Simulation summary

We ran r2SCAN+rVV10 on ordered InSe<sub>0.5</sub>S<sub>0.5</sub> [C2, no. 5] and found that its electron density-of-states effective mass is 0.26 m_e, its smallest principal value of the conduction-band effective mass tensor is 0.16 m_e, its largest principal value of the conduction-band effective mass tensor is 0.33 m_e, its vertical energy gap from the conduction band edge to the next band up is 0.17 eV, its m*<sub>DOS</sub>,h is 1.40 m_e and its effective hole mass m<sub>h</sub>* along the direction of smallest mass is 0.25 m_e.
We ran r2SCAN+rVV10 on SiSe<sub>2</sub> [Pna2<sub>1</sub>, no. 33] and found that its electron density-of-states effective mass is 2.89 m_e, its smallest principal value of the conduction-band effective mass tensor is 0.39 m_e, its largest principal value of the conduction-band effective mass tensor is 4.56 m_e, its vertical energy gap from the conduction band edge to the next band up is 0.53 eV, its m*<sub>DOS</sub>,h is 1.90 m_e and its effective hole mass m<sub>h</sub>* along the direction of smallest mass is 0.57 m_e.
When tetragonal double perovskite AuAgCs<sub>2</sub>Cl<sub>6</sub> is calculated with r2SCAN, the electron density-of-states effective mass is 2.39 m_e, the smallest principal value of the conduction-band effective mass tensor is 0.26 m_e, the vertical energy gap from the conduction band edge to the next band up is 3.86 eV, the m*<sub>DOS</sub>,h is 1.35 m_e, the effective hole mass m<sub>h</sub>* along the direction of smallest mass is 0.47 m_e and the highest hole effective mass in any crystal direction is 0.48 m_e.
We ran r2SCAN+rVV10 on Tl3SeI [Cmcm] and found that its electron density-of-states effective mass is 0.51 m_e, its smallest principal value of the conduction-band effective mass tensor is 0.24 m_e, its largest principal value of the conduction-band effective mass tensor is 0.44 m_e, its vertical energy gap from the conduction band edge to the next band up is 1.03 eV, its m*<sub>DOS</sub>,h is 0.43 m_e and its effective hole mass m<sub>h</sub>* along the direction of smallest mass is 0.12 m_e.
We ran r2SCAN on ordered Mg<sub>0.5</sub>Cd<sub>0.5</sub>Cl<sub>2</sub> [R-3m, no. 166] and found that its electron density-of-states effective mass is 0.57 m_e, its smallest principal value of the conduction-band effective mass tensor is 0.46 m_e, its largest principal value of the conduction-band effective mass tensor is 1.02 m_e, its vertical energy gap from the conduction band edge to the next band up is 2.04 eV, its hole density-of-states effective mass (r2SCAN) is 9.22 m_e and its effective hole mass m<sub>h</sub>* along the direction of smallest mass is 4.22 m_e.
When MnRbS<sub>2</sub> [C2/c, no. 15] is calculated with r2SCAN+rVV10, the electron density-of-states effective mass is 2.85 m_e, the smallest principal value of the conduction-band effective mass tensor is 0.96 m_e, the largest principal value of the conduction-band effective mass tensor is 7.67 m_e, the vertical energy gap from the conduction band edge to the next band up is 1.95 eV, the m*<sub>DOS</sub>,h is 9.86 m_e and the effective hole mass m<sub>h</sub>* along the direction of smallest mass is 1.14 m_e.
We ran r2SCAN on Ac2ZnGeO6 [Fm-3m] and found that its electron density-of-states effective mass is 0.29 m_e, its smallest principal value of the conduction-band effective mass tensor is 0.30 m_e, its largest principal value of the conduction-band effective mass tensor is 0.30 m_e, its vertical energy gap from the conduction band edge to the next band up is 0.80 eV, its m*<sub>DOS</sub>,h is 7.13 m_e and its effective hole mass m<sub>h</sub>* along the direction of smallest mass is 1.17 m_e.
When Mn<sub>3</sub>SeS<sub>2</sub> [P6<sub>3</sub>/mmc, no. 194] is calculated with r2SCAN+rVV10, the electron density-of-states effective mass is 2.83 m_e, the smallest principal value of the conduction-band effective mass tensor is 0.83 m_e, the largest principal value of the conduction-band effective mass tensor is 2.86 m_e, the vertical energy gap from the conduction band edge to the next band up is 0.11 eV, the m*<sub>DOS</sub>,h is 0.86 m_e and the effective hole mass m<sub>h</sub>* along the direction of smallest mass is 0.48 m_e.
We ran r2SCAN+rVV10 on Bi<sub>2</sub>SrBaLi<sub>2</sub> [P-3m1, no. 164] and found that its electron density-of-states effective mass is 1.20 m_e, its smallest principal value of the conduction-band effective mass tensor is 0.29 m_e, its largest principal value of the conduction-band effective mass tensor is 1.17 m_e, its vertical energy gap from the conduction band edge to the next band up is 0.88 eV, its m*<sub>DOS</sub>,h is 0.32 m_e and its effective hole mass m<sub>h</sub>* along the direction of smallest mass is 0.10 m_e.
When Li<sub>2</sub>OHF [I4mm, no. 107] is calculated with r2SCAN+rVV10, the electron density-of-states effective mass is 0.77 m_e, the smallest principal value of the conduction-band effective mass tensor is 0.78 m_e, the largest principal value of the conduction-band effective mass tensor is 0.79 m_e, the vertical energy gap from the conduction band edge to the next band up is 4.66 eV, the m*<sub>DOS</sub>,h is 14.87 m_e and the effective hole mass m<sub>h</sub>* along the direction of smallest mass is 10.31 m_e.
When BiLi<sub>7</sub>O<sub>6</sub> [R3, no. 146] is calculated with r2SCAN, the electron density-of-states effective mass is 0.81 m_e, the smallest principal value of the conduction-band effective mass tensor is 0.72 m_e, the largest principal value of the conduction-band effective mass tensor is 0.94 m_e, the vertical energy gap from the conduction band edge to the next band up is 4.63 eV, the m*<sub>DOS</sub>,h is 18.41 m_e and the effective hole mass m<sub>h</sub>* along the direction of smallest mass is 5.79 m_e.
We ran r2SCAN+rVV10 on CsNaSn2O3 [R32] and found that its electron density-of-states effective mass is 0.82 m_e, its smallest principal value of the conduction-band effective mass tensor is 0.48 m_e, its largest principal value of the conduction-band effective mass tensor is 0.67 m_e, its vertical energy gap from the conduction band edge to the next band up is 0.78 eV, its m*<sub>DOS</sub>,h is 0.41 m_e and its effective hole mass m<sub>h</sub>* along the direction of smallest mass is 0.34 m_e.
When Ga<sub>5</sub>InB<sub>2</sub>O<sub>12</sub> [P2<sub>1</sub>/m, no. 11] is calculated with r2SCAN, the electron density-of-states effective mass is 0.33 m_e, the smallest principal value of the conduction-band effective mass tensor is 0.32 m_e, the largest principal value of the conduction-band effective mass tensor is 0.35 m_e, the vertical energy gap from the conduction band edge to the next band up is 2.40 eV, the m*<sub>DOS</sub>,h is 8.51 m_e and the effective hole mass m<sub>h</sub>* along the direction of smallest mass is 2.11 m_e.
We ran r2SCAN on Sr3SnS4 [Fmm2] and found that its electron density-of-states effective mass is 0.96 m_e, its smallest principal value of the conduction-band effective mass tensor is 0.23 m_e, its largest principal value of the conduction-band effective mass tensor is 3.71 m_e, its vertical energy gap from the conduction band edge to the next band up is 0.34 eV, its m*<sub>DOS</sub>,h is 0.75 m_e and its effective hole mass m<sub>h</sub>* along the direction of smallest mass is 0.22 m_e.
When Sn<sub>4</sub>Ca<sub>3</sub>Te<sub>7</sub> [R3, no. 146] is calculated with r2SCAN+rVV10, the electron density-of-states effective mass is 1.61 m_e, the smallest principal value of the conduction-band effective mass tensor is 0.26 m_e, the largest principal value of the conduction-band effective mass tensor is 0.43 m_e, the vertical energy gap from the conduction band edge to the next band up is 0.23 eV, the m*<sub>DOS</sub>,h is 0.65 m_e and the effective hole mass m<sub>h</sub>* along the direction of smallest mass is 0.27 m_e.
When Ga<sub>2</sub>FeTe<sub>4</sub> [I-4, no. 82] is calculated with r2SCAN+rVV10, the electron density-of-states effective mass is 1.35 m_e, the smallest principal value of the conduction-band effective mass tensor is 1.00 m_e, the largest principal value of the conduction-band effective mass tensor is 1.75 m_e, the vertical energy gap from the conduction band edge to the next band up is 0.54 eV, the m*<sub>DOS</sub>,h is 5.22 m_e and the effective hole mass m<sub>h</sub>* along the direction of smallest mass is 2.34 m_e.
We ran r2SCAN+rVV10 on γ-Ag<sub>3</sub>SI and found that its electron density-of-states effective mass is 0.20 m_e, its smallest principal value of the conduction-band effective mass tensor is 0.21 m_e, its largest principal value of the conduction-band effective mass tensor is 0.21 m_e, its vertical energy gap from the conduction band edge to the next band up is 1.76 eV, its m*<sub>DOS</sub>,h is 5.08 m_e and its effective hole mass m<sub>h</sub>* along the direction of smallest mass is 1.25 m_e.
In experiments on GaSe (phase not stated), the electron mass is 0.17 m_e (in the basal plane, direct-gap conduction band minimum). We ran r2SCAN+D4 on epsilon-GaSe and found that its electron density-of-states effective mass is 0.23 m_e, its minimum interband spacing to the next-higher band over near-edge electron states is 0.16 eV, its smallest principal value of the conduction-band effective mass tensor is 0.20 m_e, its largest principal value of the conduction-band effective mass tensor is 0.26 m_e, its vertical energy gap from the conduction band edge to the next band up is 0.81 eV and its m*<sub>DOS</sub>,h is 0.76 m_e.
We ran r2SCAN+rVV10 on Tl2FeGaSe4 [I-42m] and found that its electron density-of-states effective mass is 0.69 m_e, its smallest principal value of the conduction-band effective mass tensor is 0.84 m_e, its largest principal value of the conduction-band effective mass tensor is 0.99 m_e, its vertical energy gap from the conduction band edge to the next band up is 0.27 eV, its m*<sub>DOS</sub>,h is 2.17 m_e and its effective hole mass m<sub>h</sub>* along the direction of smallest mass is 0.83 m_e.
When CuCsCl<sub>2</sub> [Cmcm, no. 63] is calculated with r2SCAN+rVV10, the electron density-of-states effective mass is 0.40 m_e, the smallest principal value of the conduction-band effective mass tensor is 0.31 m_e, the largest principal value of the conduction-band effective mass tensor is 0.47 m_e, the vertical energy gap from the conduction band edge to the next band up is 1.40 eV, the m*<sub>DOS</sub>,h is 5.12 m_e and the effective hole mass m<sub>h</sub>* along the direction of smallest mass is 2.00 m_e.
When Ba2SnTeO6 [Fm-3m] is calculated with r2SCAN+rVV10, the electron density-of-states effective mass is 0.68 m_e, the smallest principal value of the conduction-band effective mass tensor is 0.27 m_e, the largest principal value of the conduction-band effective mass tensor is 0.27 m_e, the vertical energy gap from the conduction band edge to the next band up is 3.27 eV, the m*<sub>DOS</sub>,h is 5.07 m_e and the effective hole mass m<sub>h</sub>* along the direction of smallest mass is 0.65 m_e.
We ran r2SCAN on MgZnSi2O6 [C2/c] and found that its electron density-of-states effective mass is 0.40 m_e, its smallest principal value of the conduction-band effective mass tensor is 0.40 m_e, its largest principal value of the conduction-band effective mass tensor is 0.42 m_e, its vertical energy gap from the conduction band edge to the next band up is 3.43 eV, its m*<sub>DOS</sub>,h is 5.09 m_e and its effective hole mass m<sub>h</sub>* along the direction of smallest mass is 1.60 m_e.
When RhOCl [Pmmn, no. 59] is calculated with r2SCAN+D4, the electron density-of-states effective mass is 2.36 m_e, the minimum interband spacing to the next-higher band over near-edge electron states is 0.10 eV, the smallest principal value of the conduction-band effective mass tensor is 0.34 m_e, the largest principal value of the conduction-band effective mass tensor is 5.78 m_e, the vertical energy gap from the conduction band edge to the next band up is 0.32 eV and the m*<sub>DOS</sub>,h is 0.84 m_e.
When SnNaI<sub>3</sub> [Imm2, no. 44] is calculated with r2SCAN+rVV10, the electron density-of-states effective mass is 1.55 m_e, the smallest principal value of the conduction-band effective mass tensor is 0.07 m_e, the vertical energy gap from the conduction band edge to the next band up is 1.56 eV, the m*<sub>DOS</sub>,h is 2.12 m_e, the effective hole mass m<sub>h</sub>* along the direction of smallest mass is 0.18 m_e and the highest hole effective mass in any crystal direction is 5.59 m_e.